Computed values

PBEsol predicts that a (1 0 1)-oriented surface of Cr$_{2}$CoB$_{2}$ [P4/mbm] (5.2 Å thick) (remark: doubtful) has a surface energy of 3.98 J/m2.

HSE12s gives a (0 0 1)-oriented surface of NbRh$_{8}$ [I4/mmm] (3.8 Å thick) (remark: doubtful: it includes the strain energy of another functional's geometry) a surface energy of 2.74 J/m2.

PBEsol predicts that a (10$\bar{1}$0)-oriented surface of SrAu$_{2}$In [P6$_{3}$/mmc] (4.1 Å thick) has a surface energy of 0.93 J/m2.

GAM predicts that a (0001)-oriented surface of Ti$_{6}$Al$_{2}$O [P$\bar{3}$m1] (13.9 Å thick) (remark: doubtful: it includes the strain energy of another functional's geometry) has a surface energy of 2.77 J/m2.